First-principles data

A Ta atom (bonded to 5 Cl, and to O of the surface) of intact adsorbed TaCl5 on amorphous InGaZnO4 bearing 6.9 OH groups per square nanometer (coverage 0.86 per nm²) was studied in HSE06 ΔSCF on r2SCAN+rVV10 geometries (remark: its lab check passed, but had no case like this; one small patch, and a learned potential made the glass; the surface is metastable, as it has a lower form; its calibration, in a metal, may not carry over; at best metastable, as a reacted form is lower; a bond of the surface opens; less sure, as electrons probably drifted into a level that the hole pulls down; less sure for a transition metal in a compound), where its core-level Ta 4f7/2 binding energy (from the vacuum level of the adsorbate-free surface, calibrated to one measured line) equals 31.44 eV. Ti on C's site in C (space group Fd-3m) (neutral) was studied in r²SCAN, where its distance from Ti to C (the 3 nearest C) equals 1.80 Å, its stretching force constant between Ti and C (the 3 nearest C) equals 32.7 eV/Å², its distance from Ti to C (the 4th nearest C) equals 2.06 Å and its stretching force constant between Ti and C (the 4th nearest C) equals 12.9 eV/Å². Within ωB97M-V//r2SCAN+rVV10, an inhibitor layer of pyrrole (bound by pyrrole + OH* → C4H4N* + H2O) on amorphous Al2O3 surface bearing 7.2 OH groups per nm² (1.11 nm² cell) (remark: r2SCAN+rVV10 missed its lab check on layers' densities and losses; one patch of a glass that a learned potential made; sensitive to the site; the slab has a lower form; this layer may not form) is found to have a saturation coverage (until sites run out or further molecules gain over 0.6 eV less than the first) of 2.7 molecules per nm². Within PBE0-D3(BJ)/SMD//B3LYP-D4 with 12 explicit outer waters, the reaction [Cu(H2O)6]²⁺ + C7H5N2⁻ ⇌ [Cu(C7H6N2)(OH)(H2O)3]⁺ + 2 H2O in aqueous solution (ligand, in any protonation state: benzimidazole) (remark: the same calculation in ωB97M-V/SMD missed its lab check; the method's mean absolute error on like measurements is 2.2 log units) is found to have a log10 of the binding constant at 25 °C of 11.9. Within r²SCAN, a Ga atom (bonded to 4 O; 2.31 Å from the defect) at an O vacancy (charge +2; the missing O was bonded to 1 In and 2 Ga; nearest metals Ga at 2.3 Å, In at 2.5 Å, Ga at 2.6 Å, In at 3.1 Å and In at 3.6 Å) in amorphous indium gallium zinc oxide with an atomic ratio of In:Ga:Zn = 2:1:1 (remark: not checked against measurements; a learned potential made the glass; without the cell's charged background, about 0.2 eV higher per unit of positive charge; with the core hole its sign may differ) is found to have an initial-state Ga 1s binding-energy shift (relative to its element's mean in the defect-free film) of -0.09 eV and an initial-state Ga 1s binding-energy shift (relative to the same atom without the defect) of 0.00 eV. The reaction HfCp(NMe2)3 → C11H22HfN3* + H* (by C-H scission; HfCp(NMe2)3 = (cyclopentadienyl)tris(dimethylamido)hafnium) at a full inhibitor layer of benzenethiol (bound by PhSH → C6H5* + S* + ½ H2; 2.0 per nm²), less one molecule per cell, on W(110) (clean surface) (1.48 nm² cell, gas at 10 Pa) was studied in transition-state theory on optB88-vdW//r2SCAN+rVV10 (remark: not checked against measurements; assumes that the H is carried off; with estimated vibrations), where its log10 of the net rate per site in s⁻¹, ignoring competing reactions (150 °C) equals 3.9, its log10 of the net rate per site in s⁻¹, ignoring competing reactions (250 °C) equals 2.2 and its log10 of the net rate per site in s⁻¹, ignoring competing reactions (350 °C) equals 0.7. Within DFT-LDA, monoclinic (P21/c) Hf0.5Zr0.5O2 with Be on 3.12% of the cation sites and compensating vacancies on 1.56% of the O sites (stress-free, one quasi-random Zr16Hf15BeO63 cell) is found to have a mean static permittivity (at fixed strain) of 18.1, a lowest principal static permittivity (at fixed strain) of 14.9, a middle principal static permittivity (at fixed strain) of 19.1 and a highest principal static permittivity (at fixed strain) of 20.2. Within B3LYP-D4/C-PCM, the aqueous cleavage of the Si-F bond of Si(OSiH3)3-F (a cluster model of fluorinated SiO2) by water (3 further explicit waters, in pure water, associative path) (remark: this method missed its lab check) is found to have a Gibbs energy rise at 25 °C (between the two points that set ωB97M-V's barrier) of 76.1 kJ/mol. Within ωB97M(2)//PBE0-D3(BJ), the gas-phase reaction Ir(CH2CHCHCH2)Cp → Ir(CH2CHCHCH)Cp + H (remark: not checked against measurements) is found to have a reaction enthalpy at 298 K of 415.1 kJ/mol. amorphous Ru80C20 (melt-quenched) was studied in GGA-PBEsol (remark: not fully relaxed; a learned potential made the glass), where its density of states at the Fermi level equals 0.88 states/(eV atom). Within LAK on r2SCAN geometries, Mo-doped SnO2 (P42/mnm, 4.17% of Sn sites substituted, 1.1×10²¹ cm⁻³) (periodic array of neutral dopants, at the undoped r2SCAN lattice, no spin-orbit coupling) (remark: not checked against measurements) is found to have a mean energy of the majority-spin Mo d level in the conduction band (above the valence band edge) of 3.02 eV, a bottom of the majority-spin Mo d level in the conduction band (above the valence band edge) of 3.00 eV, a top of the majority-spin Mo d level in the conduction band (above the valence band edge) of 3.03 eV, a filling of the majority-spin Mo d level in the conduction band of 0.0 % and a share on Mo of the majority-spin Mo d level in the conduction band of 77 %. Within HSE06 (partly with r2SCAN force constants) + T-matrix and Boltzmann transport, an interstitial P atom (P_i) in 4H-SiC (4H polytype, charge +3, no free-carrier scattering, averaged over directions) (remark: the same calculation in r2SCAN missed its lab check on dopants that give free carriers; the defect's scattering is probably a little low; from a small supercell, whose images affect the defect strongly) is found to have a threshold defect concentration (lowering the lattice thermal conductivity at 300 K by 10%) of 7.5e+18 cm⁻³ and a threshold defect concentration (lowering the lattice thermal conductivity at 300 K by 50%) of 1.5e+20 cm⁻³. the gas-phase reaction Sn(acnac)2 → Sn(acnac) + acnac (acnac: 4-methylamino-3-penten-2-onato) was studied in a collision-limit estimate on CCSD(T)//PBE0-D3(BJ) (remark: not checked against measurements), where its log10 of an upper bound on the high-pressure rate constant in s⁻¹ (200 °C) equals -14.2, its log10 of an upper bound on the high-pressure rate constant in s⁻¹ (300 °C) equals -7.9 and its log10 of an upper bound on the high-pressure rate constant in s⁻¹ (400 °C) equals -3.6. Within PBE0-D3(BJ)//ωB97X-D3(BJ), F⁺ fragment ion production via e⁻ + ZrF4(OH2) → ZrF3(OH2) + F⁺ + 2e⁻ in the gas phase (remark: not checked against measurements) is found to have a thermochemical threshold energy at 0 K of 24.01 eV. the gas-phase dissociation tmeda → (CH3)2NCH2CH2 + NMe2 (parent molecule: tetramethylethylenediamine) was studied in B2GP-PLYP-D3(BJ)//ωB97X-D3(BJ) (remark: not checked against measurements), where its bond dissociation energy at 0 K equals 3.19 eV. gaseous SH(OiPr) (name: hydrido(isopropoxo)sulfur) was studied in ωB97M-V//ωB97X-D3(BJ) (remark: not checked against measurements; spin-contaminated), where its anion vertical detachment energy equals 2.38 eV.